cadmium copper zinc selenide (CdCu2Zn2Se5) (R3m, rhombohedral) was studied in HSE06 hybrid DFT, where its V/N equals 23.1 A^3/atom.
Within MACE-MPA-0 (machine-learned potential), MgScIrSn intermetallic (F-43m, cubic) (remark: without LO-TO splitting) is found to have a top zone-centre optical mode of 297 cm⁻¹.
Within DFT-LDA, PbSi5C4Ge2 (P3m1) is found to have a density of states within about 0.4 eV of the Fermi energy of 0.168 states/eV per atom.
Ti2ZrS2Se4 (C2, monoclinic) was studied in rVV10, where its crystallographic density D_x equals 4.586 g/cm3, its mean nearest-neighbor separation equals 2.531 angstrom, its unit-cell edge length a equals 6.270 angstrom, its b-axis lattice constant equals 10.88 angstrom, its lattice constant c equals 6.019 angstrom and its conventional-cell β equals 91.01 degrees.
Ca2AsCl (P4/mmm, tetragonal) was studied in PET-MAD-S 1.6 (machine-learned potential), where its lowest q = 0 optical phonon frequency ν_opt (minus sign if imaginary) equals 89.97 cm⁻¹.
CuCN2 (Cmcm, orthorhombic) was studied in r2SCAN meta-GGA (remark: doubtful: a missing or small moment may come from starting with too little spin, or none), where its formation energy equals 0.31 eV/atom.
Within r2SCAN meta-GGA, Fe2O3 (R-3c) (remark: doubtful: the run may have ended in a false, metastable or unconverged electronic or spin state) is found to have a unit-cell edge length a of 4.778 angstrom, a lattice constant c of 13.11 angstrom, a crystallographic density D_x of 6.136 g/cm3 and a mean nearest-neighbor separation of 1.889 angstrom. Measurements on it find a = 5.035 Å (hematite) and a density of 5.24 g/cm³ (α, mineral).
GeSi6C (P3m1, trigonal) (+1% biaxial strain parallel to (0001)) was studied in r2SCAN+rVV10, where its density of states within about 0.2 eV of the Fermi energy equals 0.063 states/eV per atom.
Within WC, rubidium potassium silver antimonide (Rb3K2AgSb2) (R-3m, rhombohedral) is found to have a calculated bandgap of 0.69 eV.
rubidium palladium fluoride (Rb2PdF5) (P4/mmm, tetragonal) (+2.4% biaxial (100) strain at constant perpendicular cell length) was studied in rev-vdW-DF2, where its calculated bandgap equals 0.00 eV.
Within r2SCAN meta-GGA, Ti3Ir2Pt intermetallic (P4/mmm, tetragonal) (-2.4% biaxial strain parallel to (001)) is found to have a unit-cell edge length a of 2.819 angstrom, a lattice constant c of 11.06 angstrom, a crystallographic density D_x of 13.67 g/cm3, a mean nearest-neighbor separation of 2.695 angstrom, a shortest Pt–X distance (X in the first shell) of 2.785 angstrom and a distance from Pt to its farthest first-shell neighbor of 2.819 angstrom.
Within RPA@PBEsol, quaternary Heusler SnNiCoMn (remark: doubtful: it includes the strain energy of another functional's geometry) is found to have a formation energy of -0.20 eV/atom.
CdKSbCl6 (P312, trigonal) (-1% biaxial strain parallel to (0001)) was studied in optPBE-vdW, where its lowest q = 0 optical phonon frequency ν_opt (minus sign if imaginary) equals 25.22 cm⁻¹.
silver sodium niobium selenide (Ag2NaNbSe4) (I-42m, tetragonal) (in the K2NaNbSe4 lattice) was studied in HSE06 hybrid DFT, where its calculated bandgap equals 1.05 eV.
Within r2SCAN+rVV10, calcium mercury bromide (CaHgBr2) (R-3m, rhombohedral) is found to have a V/N of 39.4 A^3/atom.
HfTaNbAl9 intermetallic (Fmm2, orthorhombic) was studied in DFT (PBEsol), where its K_0 equals 128 GPa.
Within MACE-MPA-0 (machine-learned potential), LiIBr2 (P63/mmc, hexagonal) is found to have a V/N of 31.0 A^3/atom.
Sb3AsNb4O16 (P1, triclinic) was studied in N12 (remark: doubtful), where its hole effective mass (harmonic mean over directions) equals 1.578 m_e.
Within PBEsol+SOC, PrAgGa2Al (I-4m2) is found to have a total magnetic moment per atom of 0.44 μB per atom.
LuS2 (C2/m) was studied in DFT (PBEsol), where its V/N equals 20.9 A^3/atom.
CaTiIr (P4/nmm) was studied in DFT (PBEsol), where its formation energy equals -0.53 eV/atom.
barium lanthanum niobium oxide (Ba2LaNbO6) (I4/m, tetragonal) was studied in DFT (PBEsol), where its mean high-frequency relative permittivity equals 4.944, its long-wavelength refractive index n_∞ averaged over polarisation directions equals 2.224 and its Δn (n_e − n_o) equals 0.041.
BeHgMgSe3 (Imm2) was studied in PET-OMat-S (machine-learned potential), where its K_0 equals 51 GPa.
Within AFQMC, Ge2N2O (Cmc21, orthorhombic) is found to have an E_coh per atom of 4.783 eV/atom.
ordered MgSe0.5Te0.5 (R-3m, rhombohedral) (-1.6% biaxial strain parallel to (0001)) was studied in r2SCAN meta-GGA, where its perpendicular strain ε_⊥ along the (0001) normal equals 0.885 %.
Within DFT (PBEsol), WNi2 (Cmcm) is found to have a longitudinal sound speed in the polycrystalline material of 5.520 km s⁻¹, a polycrystalline shear wave velocity of 2.771 km s⁻¹ and a Debye temperature from elastic constants of 404.2 K.
Nb2CrZn intermetallic (P4/mmm, tetragonal) (in the Nb2MoZn lattice) was studied in DFT (PBEsol), where its density of states within about 0.2 eV of the Fermi energy equals 0.629 states/eV per atom and its average electron speed at the Fermi level equals 2.881 10⁵ m/s.
Within DFT (PBEsol), Pb3SeTe2 (Immm, orthorhombic) (-1% biaxial strain parallel to (001)) is found to have an energy relative to the unstrained structure of 1.856 meV/atom and an average in-plane stress (tensile positive) of -0.953 GPa.
LaSeCl (Pmmn) was studied in HSE06+D3(BJ), where its V/N equals 28.3 A^3/atom.
Ta2V5 (I4/mmm) was studied in HSE06 hybrid DFT (remark: without LO-TO splitting), where its top zone-centre optical mode equals 287 cm⁻¹.
LaFeGa5 (P4/mmm) was studied in HSE03 (remark: not the ground state; doubtful), where its lowest q = 0 optical phonon frequency ν_opt (minus sign if imaginary) equals 52.05 cm⁻¹.
Within HSE12, SnGe2Se6 (C2/c, monoclinic) is found to have a calculated bandgap of 2.42 eV.